Compound  Symmetry  System  Functional  Remark  Result  measured
AgZnInS₃  Cm  -  DFT-PBEsol  -  Hill-averaged shear modulus G_H 20.94 GPa; Hill-averaged Young's modulus 56.94 GPa; Poisson's ratio (Voigt–Reuss–Hill average) 0.359; longitudinal wave velocity of the polycrystalline aggregate 4.461 km/s; speed of sound (shear waves, polycrystal) 2.091 km/s  -
ZnSe  Pmmn  -  DFT-r2SCAN  -  ρ 4.867 g/cc; mean nearest-neighbour (NN) spacing 2.437 Å; a 4.006 Å; lattice parameter b 12.39 Å; c-axis lattice parameter 5.954 Å; mean bond length between the Zn site and its 4 nearest neighbours 2.463 Å  ZnSe (F-43m): density = 5.27 g/cm³ (300 K)
Ga₅NP₄  R3m  -  PET-OMAD-S+D3(BJ) (machine-learned potential)  -  Hill-averaged shear modulus G_H 46.99 GPa; Hill-averaged Young's modulus 120.7 GPa; elastic constant C11 158.0 GPa; elastic constant C12 61.31 GPa; elastic constant C13 51.96 GPa; elastic constant C33 195.6 GPa  -
MgB₂C₂  Pnnm  at 15 GPa  DFT (LDA)  -  calculated bandgap energy 0.92 eV  -
α-SnSe  -  +2.25% shear strain between [010] and [100]  rVV10  without LO-TO splitting  highest optical phonon frequency at Γ 173 cm⁻¹  -
InAlPSb  Pmm2  on the lattice of InAlAsSb  DFT-r2SCAN  -  lowest zone-center optical phonon frequency (negative if imaginary) 40.24 cm⁻¹  -
NbCu₂  I4/mmm  on the lattice of NbNi2  DFT-PBEsol  without LO-TO splitting  highest optical phonon frequency at Γ 299 cm⁻¹  -
YScIn₂N₄  R3m  -2% uniaxial strain along [0001]  PET-OMat-S (machine-learned potential)  -  strain-induced change in total energy 4.561 meV atom⁻¹; uniaxial stress (+ tensile, − compressive) -5.492 GPa  -
stannite Cu₂CdSnSe₄  I-42m  +3% uniaxial strain along [001]  DFT-PBEsol  without LO-TO splitting  highest optical phonon frequency at Γ 222 cm⁻¹  -
Cd₃Zn₂Se₄Te  Cm  -  DFT-PBEsol  -  lowest zone-center optical phonon frequency (negative if imaginary) 36.35 cm⁻¹  -
Ni₅In  Cmmm  -  DFT (LDA)  doubtful: it includes the strain energy of another functional's geometry  ΔE_f -0.03 eV per atom  -
LuY₂Cu  P4/mmm  -  DFT (LDA)  -  cell volume per atom 23.6 A^3/atom  -
EuOH  R-3m  -  DFT-r2SCAN  -  cell volume per atom 13.6 A^3/atom  -
HgZn₄Te₅  I-4m2  at 8 GPa  DFT-HSE06  -  calculated smallest direct gap 2.108 eV  -
ZrNi₂Cu  I-4m2  -  SevenNet-l3i5 (machine-learned potential)  -  lowest zone-center optical phonon frequency (negative if imaginary) 149.5 cm⁻¹  -
Fe4SbAs  Imma  -  rev-vdW-DF2  -  electronic DOS in a window of about ±0.4 eV centered on the Fermi energy 1.000 states/eV per atom; spin polarization around the Fermi energy -25.20 %; highest spin moment of any atom 2.446 Bohr magnetons  -
WSi₅C₆  P3m1  -  GFN1-xTB (tight binding)  without LO-TO splitting  highest optical phonon frequency at Γ 785 cm⁻¹  -
MgAl₂TiO₆  R-3  -  mTASK  -  calculated smallest direct gap 4.640 eV  -
CuV₂O₆  P-1  +0.5% uniaxial strain along [001]  DFT-HSE06  -  calculated bandgap energy 3.51 eV  -
Cu2AlBSe4  I-4  +1.5% uniaxial strain along [001]  DFT-HSE06  -  strain averaged over the two transverse directions -0.549 %  -
Fe2Si  P-3m1  +0.5% biaxial strain in the (0001) plane  DFT (LDA)  -  electronic DOS in a window of about ±0.2 eV centered on the Fermi energy 0.687 states/eV per atom; spin polarization around the Fermi energy 32.22 %; highest spin moment of any atom 2.370 Bohr magnetons; strain-induced change in total energy 0.858 meV atom⁻¹; average in-plane stress (σ_xx + σ_yy)/2 (tensile > 0) 2.783 GPa  -
La₂YScO₆  R3  -  SevenNet-0 (machine-learned potential)  -  Hill-averaged shear modulus G_H 45.70 GPa; Hill-averaged Young's modulus 122.2 GPa; maximum phonon frequency at Γ (simulation cell) 549.8 cm⁻¹; Poisson's ratio (Voigt–Reuss–Hill average) 0.338; longitudinal wave velocity of the polycrystalline aggregate 5.858 km/s; speed of sound (shear waves, polycrystal) 2.901 km/s  -
ScZnIn₂  P4/mmm  -  AM05  -  calculated bandgap energy 0.00 eV  -
K₂LiGaF₆  Fm-3m  on the lattice of K2LiAlF6  DFT-HSE06  -  calculated bandgap energy 9.23 eV  -